Calculated properties

Q: What does RPBE on r2SCAN geometries give for Mg migration by the vacancy mechanism in HfN [Fm-3m] (on Hf's site, paired with a vacancy of Hf, rich limits set by the pure elements or spontaneous vacancies, ignoring other compounds) (remark: the same calculation in r2SCAN missed its lab check; diffusion in real samples may be far faster)?
A: The activation energy of diffusion with equilibrium vacancies (Hf-rich) is 4.85 eV and the activation energy of diffusion with equilibrium vacancies (N-rich) is 4.09 eV.

Q: What does rev-vdW-DF2 give for the band of the rock of CH3 bonded to C (mixed with the twist of CH2 bonded to C and Ir; the higher in wavenumber of 2 such; one mode per cell) at the reacting site before the step Et* + H* → C2H6 (earlier: C2H6 dissociates at a bond to H) on clean (111) surface of iridium (1.0 nm² cell) (remark: such values missed their lab check in r2SCAN+rVV10)?
A: The harmonic wavenumber is 1190 cm-1.